Ho2Rb3SbTe6 in No. 12 by r²SCAN+rVV10 -> energy separation ΔE to the next valence band 0.14 eV
IrSSi in No. 4 by r2SCAN meta-GGA -> E_form -0.68 eV atom⁻¹
La4SSb3 in No. 13 by r²SCAN+rVV10 -> EFG tensor eigenvalue Vzz for S 0.49 ×10²¹ V/m², EFG asymmetry (S) 0.91, modulus of the sulfur nuclear quadrupole coupling e²Qq/h 0.826 MHz, highest S NQR frequency 0.467 MHz
Ca3MgSi2O8 (tricalcium magnesium disilicate) in No. 15 by r2SCAN meta-GGA -> electron DOS mass mde 0.50 m0, effective density of states at the conduction band edge at room temperature 8.9e+18 cm^-3, CB1–CB2 separation 0.57 eV, valence-band hole effective mass 5.9 m0, hole density-of-states effective mass 12 m0, effective density of states in the valence band at room temperature 1e+21 cm^-3
Co2NbIn in Fm-3m by r2SCAN meta-GGA -> imaginary part of the interband dielectric function at 3 eV 22, imaginary part of the interband dielectric function at 5 eV 8.3
AuMoPt2 in No. 123 by r2SCAN meta-GGA -> ħω_p 6.12 eV, root-mean-square Fermi velocity 5.81 ×10⁵ m/s, λ × ρ0 8.69 ×10⁻¹⁶ Ω m², ωp,min 5.25 eV, largest principal plasma frequency 6.51 eV, ρλ product along the best axis 7.75 ×10⁻¹⁶ Ω m²
AgBr5CeRb in No. 15 by r²SCAN+U -> absolute difference between majority- and minority-spin VBM energies 0.55 eV, fully spin-polarised energy range at the bottom of the conduction band 0.87 eV
C13H12F3IN2 in No. 2 by r²SCAN+rVV10 -> volume 10.5 Å³/atom
Au3Pd4Ti in No. 139 by r2SCAN meta-GGA -> stiffness coefficient c11 219 GPa, stiffness coefficient c12 148 GPa, stiffness coefficient c13 150 GPa, stiffness coefficient c33 213 GPa, stiffness coefficient c44 54.4 GPa, stiffness coefficient c66 71.0 GPa
ScZr in No. 63 by r2SCAN meta-GGA -> imaginary part of the interband dielectric function at 3 eV 15, imaginary part of the interband dielectric function at 5 eV 5.6
CaSn2Te3 in No. 71 by r²SCAN+rVV10 -> nearest-neighbour bond length d(Ca–Te) 3.17 Å, nearest-neighbour bond length d(Sn–Te) 3.17 Å
CaMoO6Sr2 in No. 12 by r2SCAN meta-GGA -> Mo 4d PDOS per atom integrated over occupied states 3.3, band center ε_4d − E_VBM of occupied Mo states -3.91 eV, O 2p PDOS per atom integrated over occupied states 5.1, band center ε_2p − E_VBM of occupied O states -1.70 eV
P3Sc2Y in No. 71 by r2SCAN meta-GGA -> rigidity modulus 66.1 GPa, E 162 GPa, transverse contraction ratio 0.22, ρ 3.72 g/cm^3, inverse volume compressibility 96.7 GPa, universal elastic anisotropy index 0.32
Au3BiSr2 in No. 69 by r2SCAN meta-GGA -> volume 27.8 Å³/atom
AlPd4Pt4 in No. 139 by r2SCAN meta-GGA -> shortest Pd–Pd distance 2.70 Å, nearest-neighbour bond length d(Pd–Al) 2.72 Å, nearest-neighbour bond length d(Pt–Al) 2.73 Å
AsBi3Ni18S16 in No. 139 by HSE06 hybrid DFT -> calculated E_gap with SO coupling 0.00 eV
B2Ga4O9 in No. 12 by r2SCAN meta-GGA -> nearest-neighbour bond length d(B–O) 1.38 Å, nearest-neighbour bond length d(Ga–O) 1.77 Å
CuNi2Y6 in No. 71 by r2SCAN meta-GGA -> DOS at EF 0.87 per eV per atom
Mg2Fe3Ge in P63/mmc by r2SCAN meta-GGA -> nearest-neighbour bond length d(Fe–Ge) 2.50 Å, nearest-neighbour bond length d(Mg–Fe) 2.94 Å
Ag2Ba6PdPt in No. 14 by r2SCAN meta-GGA -> mean Bader atomic volume of barium 36.5 Å³, mean Bader atomic volume of palladium 42.5 Å³, mean Bader atomic volume of platinum 43.2 Å³, mean Bader atomic volume of silver 52.6 Å³
β-glycine (aminoacetic acid) in No. 4 by r²SCAN+rVV10 -> E_hull 91 meV/atom, atomization energy per atom 4.40 eV atom⁻¹, ρ 1.68 g/cm^3
La6NiZn5 in No. 71 by r2SCAN meta-GGA -> bare intraband plasma frequency ħω_p 3.23 eV, lowest unscreened intraband plasma energy over electric-field directions 3.12 eV, position of the lowest plasmon resonance 11.84 eV, plasmonic figure of merit −ε′/ε″ at 633 nm 0.14, solar absorptance of an opaque sample 37 %, visible light transmittance of a 10 nm film 21 %
AuHfZr in No. 107 by r2SCAN meta-GGA -> ε1 at 633 nm 6.8, imaginary part of the dielectric constant at a wavelength of 633 nm 22
Al2La5Se2 in No. 64 by r²SCAN+rVV10 -> mean Bader atomic volume of lanthanum 26.3 Å³, mean Bader atomic volume of aluminum 31.8 Å³, mean Bader atomic volume of selenium 32.6 Å³